{"formula": "GeSi3O8", "sg": "Cmmm", "case": "+1.5% biaxial strain in the (001) plane", "xc": "GLLB-SC", "harmonic average of the effective mass of holes over crystal directions [mₑ]": 1.444}
{"formula": "Ni2PtCoSi4", "sg": "Pm, no. 6", "xc": "GFN1-xTB (tight binding)", "remark": "doubtful: it relaxed to a cell whose proportions differ from the given one's by over 8%", "volume per atom [Å3/atom]": 14.0}
{"formula": "Au3Ag4In5", "sg": "Cm", "xc": "PBEsol+D3(BJ)", "electronic DOS in a window of about ±0.4 eV centered on the Fermi energy [states/eV per atom]": 0.291}
{"formula": "soda niter (NaNO3)", "xc": "PBE", "remark": "doubtful: the differences between the cells may be largely numerical noise or rounding", "electron effective mass [mₑ]": 2.45}